Calculated properties

At the HSE06 level, a C_O center in ZrHfO4 [Pc] (1Hf+2Zr-coordinated O site (mean 2.11 Å), net spin polarization 1 μB in the +1 charge state and 0 μB in the 0 charge state, +1 state taken in its metastable configuration) (remark: one charge is never the lowest (negative U); the host also self-traps holes; such values missed their lab check) shows a spectral width of the emission at T = 0 K (h⁺ capture, initial q = 0) of 0.52 eV.

At the DD-r2SCAN level, the Li_Ga-V_O associate in beta-Ga2O3 [C2/m] (Ga site: 4-fold O coordination, mean distance 1.84 Å, O site: 3-fold Ga coordination, mean distance 1.91 Å, net moment 1 μB (q = +1) and 0 μB (q = 0)) (remark: such values missed their lab check) shows an emission FWHM at 0 K for electron capture in charge state +1 of 0.62 eV.

At the DD-r2SCAN level, a Be_Si center in 3C-SiC (spin magnetic moments of 1 and 0 μB in charge states -1 and -2, respectively) (remark: such values missed their lab check) shows a spectral width of the emission at T = 0 K (h⁺ capture, initial q = -2) of 0.39 eV.

According to DD-r2SCAN, a N_O center in corundum (Al2O3) (spin magnetic moments of 1 and 0 μB in charge states +2 and +1, respectively) (remark: the spin is unsure; such values missed their lab check) has an emission FWHM at 0 K for electron capture in charge state +2 of 0.89 eV.